Task: estimate the transition-state theory on HSE06-D3(BJ)//r2SCAN+rVV10 result for the etch step (*Si)SiCl3 → *SiCl + SiCl2(g) (SiCl2 leaving; once the site has reacted with 2 HCl) on Si0.5Ge0.5(100)-(2×1), with one Cl on each dimer atom (1.22 nm² cell) (remark: r2SCAN+rVV10 missed its lab check on barriers; includes the strain of a crowded layer; one random arrangement of the alloy).
Answer: log10 of the barrier-crossing rate constant in s⁻¹ at 25 °C -14.3, log10 of the barrier-crossing rate constant in s⁻¹ at 250 °C -2.5 and log10 of the barrier-crossing rate constant in s⁻¹ at 600 °C 3.7

Task: estimate the transition-state theory on HSE06-D3(BJ)//r2SCAN+rVV10 result for the reaction Si4H10(g) → Si2H5* + Si2H5* (dissociative adsorption; the two halves go to facing atoms of two dimer rows) at whichever two nearby dimer atoms give the lowest path (bare Si and bare Si) on 2×1-reconstructed clean Si(001) (2.36 nm² cell) (remark: r2SCAN+rVV10 missed its lab check on barriers; a lower path may exist; a state with two lone dangling bonds may have a lower, spin-polarized form).
Answer: log10 of the rate constant in s⁻¹ from the adsorbed state at 400 °C 9.8, log10 of the rate constant in s⁻¹ from the adsorbed state at 600 °C 10.5, log10 of the rate constant in s⁻¹ from the adsorbed state at 800 °C 10.8 and log10 of the rate constant in s⁻¹ from the adsorbed state at 1000 °C 11.1

Task: estimate the transition-state theory on HSE06-D3(BJ)//r2SCAN+rVV10 result for the etch step (*O)2SiF(OH) + HF(g) + NH3(g) → (*O)SiF2(OH) + *OH + NH3(g) (HF breaking the Si-O back bond, with NH3 as the proton's relay) on amorphous SiO2 with a surface OH concentration of 4.1 × 10¹⁴ cm⁻² (at a site where one Si atom starts bonded to F at 1.59, O at 1.59, O at 1.61, O at 1.63 Å, 1.45 nm² cell) (remark: r2SCAN+rVV10 missed its lab check on barriers; one patch of a glass that a learned potential made; one site of one small amorphous model; the products lie above the transition state; the reference surface relaxed to a lower form; the surface is metastable, as it has a lower form).
Answer: log10 of the rate constant (s⁻¹) from the adsorbed state at 25 °C 2.9, log10 of the rate constant (s⁻¹) from the adsorbed state at 250 °C 6.9 and log10 of the rate constant (s⁻¹) from the adsorbed state at 600 °C 9.1

Q: What does transition-state theory on ωB97M-V//r2SCAN+rVV10 give for the reaction N-H* + AlEt3 → N-AlEt2* + C2H6 (first ligand exchange) on β-Si3N4 (0001) surface with NH2 and NH densities of 6.0 and 6.0 nm⁻², respectively (1.50 nm² cell) (remark: r2SCAN+rVV10 missed its lab check on barriers)?
A: The log10 of the rate constant in s⁻¹ from the adsorbed state at 100 °C is -4.1, the log10 of the rate constant in s⁻¹ from the adsorbed state at 200 °C is -0.6, the log10 of the rate constant in s⁻¹ from the adsorbed state at 300 °C is 1.7 and the log10 of the rate constant in s⁻¹ from the adsorbed state at 400 °C is 3.3.

Q: What does transition-state theory on HSE06-D3(BJ)//r2SCAN+rVV10 with a CCSD(T) cluster correction give for the reaction SiH3* + H* → SiH2* + H2(g) (elimination from an adsorbed fragment; the group's H leaves with the other site's H, and its Si atom bonds to that site) at two neighbouring top atoms (Si-SiH3 and Si-H) on otherwise H-covered 4H-SiC(0001) (0.98 nm² cell) (remark: not checked against measurements)?
A: The base-10 logarithm of the rate constant in s⁻¹ for crossing the activation barrier at 1100 °C is 0.6, the base-10 logarithm of the rate constant in s⁻¹ for crossing the activation barrier at 1350 °C is 2.5 and the base-10 logarithm of the rate constant in s⁻¹ for crossing the activation barrier at 1600 °C is 3.9.

Q: What does transition-state theory on r2SCAN+rVV10 give for the etch step (*Ge)GeCl3 + Cl(g) → *Ge• + GeCl4(g) (Cl• breaking the last Ge-Ge back bond; once the site has reacted with 2 Cl2) on Ge(100)-(2×1) passivated with one Cl per dimer atom (two per dimer) (1.28 nm² cell) (remark: this method missed its lab check on barriers; includes the strain of a crowded layer; semilocal DFT tends to lower or remove radicals' barriers)?
A: The log10 of the rate constant (s⁻¹) from the adsorbed state at 25 °C is 7.0, the log10 of the rate constant (s⁻¹) from the adsorbed state at 250 °C is 9.2 and the log10 of the rate constant (s⁻¹) from the adsorbed state at 600 °C is 10.4.

Q: What does transition-state theory on HSE06-D3(BJ)//r2SCAN+rVV10 give for the ligand transfer F* + TiCl4 → Cl* + TiFCl3, which hands Cl to a top Al atom (originally bonded to 5 F) on α-AlF3(11-20) (1.39 nm² cell) (remark: r2SCAN+rVV10 missed its lab check on barriers; a higher saddle may lie on the way; a ligand has nearly transferred in the adsorbed state; a lower path may exist; the products lie above the transition state)?
A: The log10 of the rate constant (s⁻¹) from the adsorbed state at 150 °C is 6.1, the log10 of the rate constant (s⁻¹) from the adsorbed state at 250 °C is 7.2 and the log10 of the rate constant (s⁻¹) from the adsorbed state at 350 °C is 7.9.

Q: What does transition-state theory on HSE06-D3(BJ)//r2SCAN+rVV10 with a ωB97M-V cluster correction give for the reaction Ge2H6(g) → GeH3* + GeH3* (dissociative adsorption; GeH3 goes to the Ga atom and GeH3 to the Si atom) at the two atoms of one dimer (bare Si and bare Ga) on Si(001)-(2×1):H surface, apart from the reacting sites (2.36 nm² cell) (remark: r2SCAN+rVV10 missed its lab check on barriers)?
A: The log10 of the rate constant in s⁻¹ from the adsorbed state at 800 °C is 9.2 and the log10 of the rate constant in s⁻¹ from the adsorbed state at 1000 °C is 9.8.

Q: What does transition-state theory on r2SCAN+rVV10 give for the reaction HfCl4 → HfCl3* + Cl* (dissociative adsorption) on bare RuO2(110) (1.18 nm² cell) (remark: this method missed its lab check on barriers; a higher saddle may lie on the way; r2SCAN+rVV10's magnetism here may be an artefact)?
A: The log10 of the rate constant in s⁻¹ from the adsorbed state at 100 °C is 5.8, the log10 of the rate constant in s⁻¹ from the adsorbed state at 200 °C is 7.4, the log10 of the rate constant in s⁻¹ from the adsorbed state at 300 °C is 8.4 and the log10 of the rate constant in s⁻¹ from the adsorbed state at 400 °C is 9.2.

Q: What does transition-state theory on HSE06-D3(BJ)//r2SCAN+rVV10 give for the reaction O-H* + Sn(tBu)(NMe2)3 → O-Sn(tBu)(NMe2)2* + HNMe2 (first ligand exchange) on hydroxylated β-Ga2O3(010), with 5.8 terminal OH and 5.8 bridging OH per nm² (1.37 nm² cell) (remark: r2SCAN+rVV10 missed its lab check on barriers; other bonds change too)?
A: The log10 of the rate constant in s⁻¹ from the adsorbed state at 100 °C is 10.8, the log10 of the rate constant in s⁻¹ from the adsorbed state at 200 °C is 11.2, the log10 of the rate constant in s⁻¹ from the adsorbed state at 300 °C is 11.4 and the log10 of the rate constant in s⁻¹ from the adsorbed state at 400 °C is 11.5.